Simulation summary

[r²SCAN] ordered Hg0.25Cd0.75Te (No. 215): Frohlich mass (hole) = 0.49 m₀, electron Fröhlich mass = 0.062 m₀